Calculated properties

[DFT-r2SCAN] CaSnSeO6 [P312]: cell volume per atom = 12.6 Å³/atom
[GAM] Zr2ReRh [P4/mmm]: lowest zone-centre optic mode frequency (negative when imaginary) = 135.4 cm⁻¹
[DFT-r2SCAN] Si2Se3O [C2]: formation energy = -1.03 eV atom⁻¹
[PET-OMat-S (machine-learned potential)] rock-salt SnSe [Fm-3m], -3% uniaxial strain along [111]: energy relative to the unstrained structure = 2.471 meV atom⁻¹, tension-positive uniaxial stress = -0.925 GPa
[MACE-MPA-0 (machine-learned potential)] MgZnPbSnS4 [P2/m]: isotropic shear modulus μ (Hill approximation) = 23.37 GPa, modulus of elasticity (Hill average) = 62.69 GPa, frequency of the highest optical mode at Γ in the computed cell = 255.8 cm⁻¹, νH = 0.342, isotropic aggregate VP = 4.296 km/s, vt (polycrystal) = 2.108 km/s
[DFT (LDA)] NbPt [P4/mmm]: cell volume per atom = 15.8 Å³/atom
[r2SCAN+D3(BJ)] TeSeO4 [Pmc21] (remark: doubtful: the cell and its end members may not have kept one structure): mixing energy relative to SeO2 and TeO2 in the Pmc21 structure = -3.825 meV atom⁻¹
[WC] ZrAu6Al [P4/mmm]: DOS within ~0.2 eV of EF = 0.596 states/eV per atom
[DFT-PBEsol] CdPbTeO6 [P312]: lowest zone-centre optic mode frequency (negative when imaginary) = 66.84 cm⁻¹
[r2SCAN+rVV10] magnesium acetylide [P42/mnm]: lowest zone-centre optic mode frequency (negative when imaginary) = -109.8 cm⁻¹
[PET-OMAD-S (machine-learned potential)] ordered In0.375Ga0.625As [R3m]: average κL at 300 K = 11.95 W/m-K, κph(300 K) perpendicular to the c axis = 13.39 W/m-K, κL along the c axis at 300 K = 9.065 W/m-K, lattice thermal conductivity (κxx + κyy + κzz)/3 at 300 K with one isotope per element = 12.03 W/m-K
[DFT-PBEsol] GaAlAsBi [P3m1]: bulk modulus = 54 GPa